Calculated properties

* FeCu5Y2Ba4O14(110) slab (Cmmm, no. 65), a half layer of Ba termination above O, O and YCu: r²SCAN workfunction 4.10 eV
* Ga2Mo2C(10-10) slab (P63/mmc, no. 194), Ga (out of MoGa) termination above Mo (out of MoGa) and C: r²SCAN workfunction 4.28 eV
* Ga4NiTm(112) slab (Cmcm, no. 63), Ga termination above Ni: r²SCAN workfunction 4.27 eV
* Fe7Co (Im-3m), (211) surface, ending in Fe3Co over 4 Fe: r²SCAN workfunction 4.14 eV
* SrIrGe3 (I4mm), (001) surface, ending in half a plane of Sr over Ir: r²SCAN workfunction 2.25 eV
* L21 SnCuNi2(111) slab, Ni termination above Sn: r²SCAN workfunction 4.49 eV
* InAuPr(0001) slab (P-62m, no. 189), Au2In3 termination above Pr3Au: r²SCAN workfunction 4.29 eV
* CaRh2Si2 (I4/mmm), (001) surface, ending in Si over 2 Rh: r²SCAN workfunction 4.80 eV
* Zn6Sm2Ge3(10-10) slab (P-62m, no. 189), Ge termination above Sm: r²SCAN workfunction 3.63 eV
* RuNi3La2(0001) slab (R-3m, no. 166), Ru termination above La: r²SCAN workfunction 3.05 eV
* Be12Nb(110) slab (I4/mmm, no. 139), 2 Be termination above 2 Be and 2 Be: r²SCAN workfunction 5.12 eV
* In3Y7N2(110) slab (Cmmm, no. 65), Y termination above YN, Y and YN: r²SCAN workfunction 3.04 eV
* MgGa2 (P63/mmc), (10-12) surface, ending in half a plane of Mg over Ga: r²SCAN workfunction 3.82 eV
* Sr2ZnAl3 (Cm), (001) surface, ending in Sr over Al: r²SCAN workfunction 2.65 eV
* IrLiB(001) slab (Fddd, no. 70), Ir termination above 2 B: r²SCAN workfunction 4.17 eV
* Ta5GeB2(001) slab (I4/mcm, no. 140), a half layer of Ge termination above 2 Ta: r²SCAN workfunction 4.57 eV
* NiSb2(101) slab (Pnnm, no. 58), Sb termination above Ni: r²SCAN workfunction 4.75 eV
* Zn2Mg5(001) slab (C2/c, no. 15), Mg termination above Zn: r²SCAN workfunction 3.84 eV
* C14 Fe2Hf(10-11) slab, HfFe termination above Fe: r²SCAN workfunction 3.92 eV
* SnBa3O(101) slab (Imma, no. 74), a half layer of Ba termination above Ba2O2: r2SCAN+rVV10 workfunction 2.32 eV
* Ga2Fe3(01-15) slab (R-3m, no. 166), Ga2Fe3 termination above Ga2Fe3: r²SCAN workfunction 4.58 eV
* ReMgSr2O6(001) slab (I4/m, no. 87), Sr2O2 termination above MgReO4: r²SCAN workfunction 2.37 eV
* NbLiO2(01-111) slab (R3m, no. 160), O termination above Li: r²SCAN workfunction 2.87 eV
* CaBe2Ge2-type Pd2SrSb2(001) slab, Pd termination above 2 Sb: r²SCAN workfunction 4.36 eV